Simulation summary

According to HSE06-D3(BJ)//r2SCAN+rVV10, the reaction N-SiHCl2* + NH2 → N-SiCl2* + NH3 (hydrogen abstraction by a radical; following N-H* + SiHCl3 → N-SiHCl2* + HCl; the grafted Si is bonded to one NH of the surface) on β-Si3N4(0001) slab with 6.0 NH2 and 6.0 NH surface sites per nm² (in-plane supercell area of 1.50 nm²) (remark: not checked against measurements) has a transition-state energy above the adsorbed reactants of 0.10 eV, a relative energy of the TS (separated reactants = 0) of -0.13 eV, a reverse activation energy relative to the adsorbed products of 1.04 eV and an overall energy barrier including desorption (largest rise from any state to a subsequent one) of 0.25 eV.
At the HSE06-D3(BJ)//r2SCAN+rVV10 with a CCSD(T) cluster correction level, the etch step (*Ge)SiHF2 → *GeF + SiHF(g) (SiHF leaving) on Ge(111) surface with each topmost Ge atom bonded to one H atom (simulation cell of 1.25 nm²) (remark: r2SCAN+rVV10 missed its lab check on barriers; the products lie above the transition state; the saddle covers only part of the step; the saddle may be that of another motion) shows a ΔE‡ of 2.97 eV and an overall energy barrier (largest increase from any state to a subsequent one, including desorption) of 3.61 eV.
According to RPBE//r2SCAN+rVV10, the etch step (*O)3Si(CH3) + HF(g) + NH3(g) → (*O)3SiF + CH4(g) + NH3(g) (HF replacing CH3, with NH3 as the proton's relay) on α-cristobalite SiO2(101) with 4.9 Si-CH3 per nm² (1.63 nm² cell) (remark: r2SCAN+rVV10 missed its lab check on barriers) has an intrinsic activation barrier (referenced to the adsorbed reactants) of 1.76 eV, a relative TS energy (separated reactants = 0) of 1.48 eV and a reverse activation energy relative to the adsorbed products of 2.85 eV.